Simulation summary

With r²SCAN, we obtain for orthorhombic CaLaNiCu (Amm2) a nearest-neighbour bond length d(Ni–Cu) of 2.52 Å, a nearest-neighbour bond length d(La–Ni) of 2.98 Å and a nearest-neighbour bond length d(Ca–Cu) of 3.01 Å.

Calculations on rhombohedral Li4CaP2 (R-3m) with r²SCAN yield a nearest-neighbour bond length d(Li–P) of 2.44 Å and a nearest-neighbour bond length d(Ca–P) of 3.08 Å.

With r²SCAN, we obtain for monoclinic Pb2TeO5 (C2/c) a nearest-neighbour bond length d(Te–O) of 1.90 Å and a nearest-neighbour bond length d(Pb–O) of 2.38 Å.

Calculations on orthorhombic Pd6Cu5Ge (Cmmm) with r²SCAN yield a nearest-neighbour bond length d(Pd–Ge) of 2.54 Å and a nearest-neighbour bond length d(Pd–Cu) of 2.55 Å.

Calculations on BaSr2CaNi (P4/mmm) with r²SCAN yield a nearest-neighbour bond length d(Sr–Ni) of 3.00 Å, a nearest-neighbour bond length d(Ba–Ni) of 3.03 Å and a nearest-neighbour bond length d(Ba–Ca) of 4.25 Å.

Calculations on ZrNiGe (P63mc) with r²SCAN yield a nearest-neighbour bond length d(Ni–Ge) of 2.45 Å and a nearest-neighbour bond length d(Zr–Ni) of 2.60 Å.

Calculations on tetragonal BaMg30MnO32 (P4/mmm) with r²SCAN+U yield a nearest-neighbour bond length d(Mg–O) of 1.90 Å, a nearest-neighbour bond length d(Mn–O) of 2.15 Å and a nearest-neighbour bond length d(Ba–O) of 2.38 Å.

With r²SCAN+rVV10, we obtain for monoclinic K2PbPuSe4 (P2/m) a nearest-neighbour bond length d(Pu–Se) of 2.80 Å, a nearest-neighbour bond length d(Pb–Se) of 3.04 Å and a nearest-neighbour bond length d(K–Se) of 3.22 Å.

Calculations on triclinic C11H13N3O8 (P-1) with r²SCAN+rVV10 yield a nearest-neighbour bond length d(H–O) of 0.97 Å, a nearest-neighbour bond length d(H–N) of 1.01 Å, a nearest-neighbour bond length d(C–H) of 1.08 Å, a nearest-neighbour bond length d(C–O) of 1.21 Å and a nearest-neighbour bond length d(C–N) of 1.33 Å.

Calculations on monoclinic Y6SbTe5 (C2/m) with r²SCAN+rVV10 yield a nearest-neighbour bond length d(Y–Sb) of 3.00 Å and a nearest-neighbour bond length d(Y–Te) of 3.07 Å.

With r²SCAN, we obtain for rhombohedral Am6VO12 (R-3) a nearest-neighbour bond length d(V–O) of 1.95 Å and a nearest-neighbour bond length d(Am–O) of 2.22 Å.

With r²SCAN+U, we obtain for trigonal LaCrWO6 (P-31c) a nearest-neighbour bond length d(W–O) of 1.92 Å, a nearest-neighbour bond length d(Cr–O) of 1.98 Å and a nearest-neighbour bond length d(La–O) of 2.45 Å.

Calculations on orthorhombic CeCoH5 (Cmcm) with r²SCAN yield a nearest-neighbour bond length d(Co–H) of 1.55 Å and a nearest-neighbour bond length d(Ce–H) of 2.39 Å.

With r²SCAN+U, we obtain for tetragonal Cs2NpI5Br (I4mm) a nearest-neighbour bond length d(Np–Br) of 2.75 Å, a nearest-neighbour bond length d(Np–I) of 3.00 Å and a nearest-neighbour bond length d(Cs–I) of 4.19 Å.

With r²SCAN, we obtain for monoclinic Mg3NpZr2N6 (C2/m) a nearest-neighbour bond length d(Zr–N) of 2.22 Å, a nearest-neighbour bond length d(Mg–N) of 2.23 Å and a nearest-neighbour bond length d(Np–N) of 2.31 Å.

With r²SCAN, we obtain for orthorhombic CeCoOs (Imma) a Co–Co nearest-neighbor distance of 2.58 Å, an Os–Os nearest-neighbor distance of 2.58 Å and a nearest-neighbour bond length d(Ce–Co) of 3.03 Å.

Calculations on monoclinic Sc3GaO (C2/c) with r²SCAN yield a nearest-neighbour bond length d(Sc–O) of 2.07 Å and a nearest-neighbour bond length d(Sc–Ga) of 2.84 Å.

With r²SCAN, we obtain for rhombohedral Sc4Ni3Au (R-3m) a nearest-neighbour bond length d(Sc–Ni) of 2.65 Å and a nearest-neighbour bond length d(Sc–Au) of 2.82 Å.

Calculations on tetragonal BaFe4B4 (P42/n) with r²SCAN yield a B–B nearest-neighbor distance of 1.78 Å, a nearest-neighbour bond length d(Fe–B) of 2.03 Å and a nearest-neighbour bond length d(Ba–B) of 2.87 Å.

Calculations on Ag2FeGaO4 (P-3m1) with r²SCAN+U yield a nearest-neighbour bond length d(Ga–O) of 2.00 Å, a nearest-neighbour bond length d(Fe–O) of 2.03 Å and a nearest-neighbour bond length d(Ag–O) of 2.09 Å.

With r²SCAN, we obtain for Cu4Si (I4/m) a nearest-neighbour bond length d(Cu–Si) of 2.48 Å.

Calculations on rhombohedral K4La3InO8 (R-3m) with r²SCAN yield a nearest-neighbour bond length d(In–O) of 2.31 Å, a nearest-neighbour bond length d(La–O) of 2.41 Å and a nearest-neighbour bond length d(K–O) of 2.79 Å.

With r²SCAN, we obtain for orthorhombic PaFeH5 (Immm) a nearest-neighbour bond length d(Fe–H) of 1.58 Å and a nearest-neighbour bond length d(Pa–H) of 2.22 Å.

With r²SCAN, we obtain for maximum microcline (KAlSi3O8) a nearest-neighbour bond length d(Si–O) of 1.59 Å, a nearest-neighbour bond length d(Al–O) of 1.74 Å and a nearest-neighbour bond length d(K–O) of 2.76 Å.